| Crystal | Case | Functional | Remark | (+1/0) charge transition level above the VBM of 4H-SiC [eV] |
|---|---|---|---|---|
| an O vacancy with added Cl near the interface of nitrided SiO2 on the polar faces of 4H-SiC | 0.9 Å into the amorphous SiO2 from interface 1, the Si face, (0001), of 4H-SiC against nitrided SiO2 | r2SCAN | one site in one model; the same calculation in HSE06 missed its lab check | 2.14 |